Calculations on monoclinic CdCa2IBr5 [Cm, No. 8] with r2SCAN+D3(BJ) yield a density of 4.063 g/cm³, an avg. NN distance rNN of 2.866 Å, a lattice parameter a of 14.62 Å, a b of 4.185 Å, a c of 9.858 Å and a conventional unit cell angle β of 103.1 deg.
Calculations on orthorhombic Mg2CdSe3 [Immm, No. 71] with GGA-PBEsol yield a minimum optical phonon frequency ω_min at the Γ point (imaginary modes negative) of 70.85 cm^-1.
With RPA@r2SCAN, we obtain for cubic WV [Fd-3m, No. 227] a formation energy per atom of -0.06 eV atom⁻¹.
With r2SCAN+rVV10, we obtain for trigonal ordered Si0.5Ge0.5BiSe3 [P31m, No. 157] (remark: doubtful: it includes the strain energy of another functional's geometry) a ΔH_mix relative to SiBiSe3 (P-31m) and GeBiSe3 (P-31m) of -1.497 meV per atom.
Calculations on orthorhombic AgLuOS [Cmme, No. 67] with r²SCAN yield a density of 8.049 g/cm³, an avg. NN distance rNN of 2.323 Å, a lattice parameter a of 5.419 Å, a b of 5.431 Å, a c of 9.278 Å and a mean Ag-site bond distance (CN = 2) of 2.446 Å.
With r²SCAN, we obtain for orthorhombic NiPdGeSi [Pmc2_1, No. 26] a formation energy per atom of -0.39 eV atom⁻¹.
With PET-OMat-S (machine-learned potential), we obtain for tetragonal BiCu3Te4 [I4/mmm, No. 139] a polycrystalline shear modulus in the Voigt-Reuss-Hill approximation of 21.48 GPa, an E_VRH of 57.73 GPa, a C11 of 116.3 GPa, a C12 of 25.68 GPa, a C13 of 30.98 GPa and a C33 of 152.6 GPa.
Calculations on AuGaTe2 [I-42d] (+3.6% uniaxial strain along [110], other dimensions held) with HSE yield a strain energy of 9.531 meV per atom and an applied uniaxial stress (σ > 0 for tension) of 2.734 GPa.
With optPBE-vdW, we obtain for Ag2HgGeS3Te [Cm] (-1.5% biaxial strain in the (001) plane) a strain energy of 1.525 meV per atom and a mean in-plane normal stress in the tension-positive convention of -0.591 GPa.
With GGA-PBEsol, we obtain for monoclinic ordered HgIn0.5Al0.5Cl2 [Cm, No. 8] (remark: without LO-TO splitting) a top zone-centre optical mode of 489 cm^-1.
Calculations on rhombohedral CdSiF6 [R-3, No. 148] with HSE yield a minimum optical phonon frequency ω_min at the Γ point (imaginary modes negative) of 88.29 cm^-1.
Calculations on orthorhombic ordered W0.5Mo1.5Nb [Amm2, No. 38] with GGA-PBEsol yield a minimum optical phonon frequency ω_min at the Γ point (imaginary modes negative) of 132.8 cm^-1, a λ of 0.261 and an electronic mean free path at T = 300 K of 17.78 nm.